formula; space group; functional; remark; result
Be₂Zn₂TeSe₃; Pm; DFT-r2SCAN; -; "average high-frequency dielectric constant 6.347; n_avg (long-wavelength limit, mean over directions) 2.519"
TiSnPtS₆; R3; r2SCAN+D3(BJ); without LO-TO splitting; maximum zone-center phonon frequency (no LO-TO splitting) 336 1/cm